H interstitial near the amorphous Y2O3/amorphous SiO2 interface, on the a-Y2O3 side, 3.7 Å from interface 1, bonds: 1 O at charge +1, 3 Y at charge -1
functional: TASK
remark: one site in one model; a metastable level in HSE06; includes a wider rearrangement of the stack; the H stays a proton, with its electrons on the stack's own atoms; its depth differs with its charge; the same calculation in HSE06 missed its lab check
(+1/0) charge transition level above the VBM of amorphous Y2O3: 3.98 eV
(0/-1) charge transition level above the VBM of amorphous Y2O3: 0.77 eV